Simulation summary

formula; functional; remark; result; expt.
GaAs(110)/WNi4 interface; r2SCAN with HSE06 band edges; this method failed its lab check; "n-type Schottky barrier 0.65 eV; p-type Schottky barrier 0.58 eV"; -
Fd-3m La2Zr2O7(110) on F-43m HfPdSn(110); r2SCAN+rVV10; -; "work of interfacial separation 1.22 J m⁻²; shortest interatomic distance across the interface 1.95 Å; interface dipole (ID) -1.59 eV"; -
P6/mmm TaB2(10-11) on Pnma HfSi(110); r2SCAN+rVV10; -; "work of interfacial separation 2.71 J m⁻²; shortest interatomic distance across the interface 2.17 Å; interfacial contact potential 0.73 eV"; -
diamond(110)/CoSi2 interface; r2SCAN meta-GGA; -; areal energy density of the interface 4.23 J m⁻²; -
Ga(010)–rutile-type SiO2(100) interface; r2SCAN+rVV10; this method failed a lab check: a work of adhesion's change between two substrates; "work of separation (WoS) 0.22 J m⁻²; metal–substrate work of adhesion W_a (not exceeding 2σ_metal) 0.22 J m⁻²; contact angle (CA) 147 degrees"; Ga on SiO2: work of adhesion 0.261 J/m² (303 K, liquid metal, in ultrahigh vacuum, sessile drop)
1L-HfSeS/1L-WSe2; r2SCAN+rVV10; -; "adhesion energy 15.50 meV/Å^2; vertical distance between the layers 3.444 Å; interfacial dipole shift 0.044 eV"; -
hexagonal LiO(10-10) on antifluorite Mg2Si(111); r2SCAN+rVV10 with HSE06 band edges; -; "ΔE_v (LiO relative to Mg2Si) -1.32 eV; ΔE_c (LiO relative to Mg2Si) 2.50 eV"; -
SiGe (Ge fraction 0.3125)–SiGe (Ge fraction 0.1875) heterointerface, coherently strained to (001)-oriented Si0.75Ge0.25; HSE06 + spin-orbit coupling; -; "ΔE_c (Si0.8125Ge0.1875 relative to Si0.6875Ge0.3125) -0.108 eV; ΔE_v (Si0.6875Ge0.3125 relative to Si0.8125Ge0.1875) 0.106 eV; calculated energy gap of Si0.6875Ge0.3125 1.009 eV; calculated energy gap of Si0.8125Ge0.1875 1.007 eV"; -